First-principles data

1. Ir5Co [Pm, monoclinic]: PBEsol+DMFT maximum PM-phase persistent d-shell moment 0.662 μ_B, maximum instantaneous local moment of a d shell 1.629 μ_B, mass enhancement m*/m 1.327
2. alpha-MoB2 [P6/mmm], Zr substituting for Mo, 25% Zr: PBEsol+DMFT maximum PM-phase persistent d-shell moment 0.156 μ_B, maximum instantaneous local moment of a d shell 1.742 μ_B